Formula & Symmetry & Method & Remark & Formation energy from the elements [eV/atom] \\
\hline
Rh$_2$ZnIn$_2$ & P4/mbm, tetragonal & HSE06 & doubtful: it includes the strain energy of another functional's geometry & -0.55 \\
Ag$_8$P & I4/mmm, tetragonal & r2SCAN & - & 0.09 \\